According to r2SCAN+rVV10, the reaction BCl3(g) → BCl2* + Cl* (dissociative adsorption; BCl2 goes to the Si rest atom and Cl to the Si adatom) at an adatom and the nearest rest atom (bare Si and bare Si) on clean Si(111)-2×2 with adatoms (A_cell = 1.54 nm²) (remark: so low a frequency is only rough) has a lower bound on the transition state's imaginary frequency of 121 cm-1.
At the r2SCAN+rVV10 level, the etch step (*O)3SiH + HCl(g) → (*O)2SiHCl + *OH (HCl breaking the Si-O back bond) on α-cristobalite SiO2(101) with 4.9 Si-H per nm² (A_cell = 1.63 nm²) (remark: so low a frequency is only rough) shows a lower bound on the transition state's imaginary frequency of 73 cm-1.